DFT results

harmonic transition-state theory on RPBE//rev-vdW-DF2 run on MoCl* dissociation to Mo* and Cl* on Mo(110) at a preadsorbed I coverage of 6.2 nm⁻², in-plane cell area 1.12 nm² (remark: the barrier may be too high, as the path starts above the reactants' lowest state) finished: 200 °C forward rate constant, log10(k/s⁻¹) = 3.2, 300 °C forward rate constant, log10(k/s⁻¹) = 4.8, 400 °C forward rate constant, log10(k/s⁻¹) = 5.8, log10(k_rev/s⁻¹) at 300 °C, per site at unit coverages = 4.6
ωB97M-V//ωB97X-D3(BJ) run on Br⁺ elimination from HfClBr⁺ in vacuum to yield HfCl (remark: not checked against measurements; includes a large, rough spin-orbit shift) finished: dissociation energy D_0 = 8.58 eV
RPBE on rescaled r²SCAN geometries run on cubic CoAl (Pm-3m, no. 221), B interstitial defect, in 1 bar B2H6 + 1 bar H2, provided no compound precipitates (remark: not checked against measurements; run without spin, though r2SCAN would give the crystal moments) finished: log10 of the boron solubility (atoms per host atom) at 100 °C = -35.0, log10 of the boron solubility (atoms per host atom) at 400 °C = -17.1, log10 of the boron solubility (atoms per host atom) at 800 °C = -8.8
HSE06 on r²SCAN+rVV10 geometries run on zincblende GaN with 16.7% Sc cation substitution, no applied stress, one SQS realization with cell contents Ga40Sc8N48 (remark: not checked against measurements) finished: ΔE vs. wurtzite (B4) = 33.3 meV per formula unit
ωB97M-V//ωB97X-D3(BJ) run on SiClBrI + Cl⁺ + 2e⁻ channel in the electron ionization of gas-phase SiCl2BrI (remark: not checked against measurements) finished: minimum energy thermochemically required for the reaction at 0 K = 17.53 eV
HISS run on monoclinic HfO2 (P21/c, no. 14), H-C pair (H_i–C_O), on O bonded to 3 Hf at 2.08 Å on average, magnetization 1 μB per cell at charge +2 and 0 μB per cell at charge +1 (remark: it has rearranged away from the named sites; one charge is never the lowest (negative U); the host also self-traps holes; such values missed their lab check) finished: PL FWHM (0 K, hole capture, initial charge +1) = 0.57 eV
B2GP-PLYP-D3(BJ)//ωB97X-D3(BJ) run on e + CF2ClBr → Cl + CF2Br+ + 2e (dissociative ionization, gas phase) (remark: this method's mean absolute error is over its lab check's limit) finished: minimum energy thermochemically required for the reaction at 0 K = 11.67 eV
rev-vdW-DF2 run on orthorhombic MoP2 (Cmc21, no. 36) finished: shortest Mo-Mo interatomic distance = 3.158 Å, d_min(Mo-P) = 2.486 Å, shortest P-P interatomic distance = 2.173 Å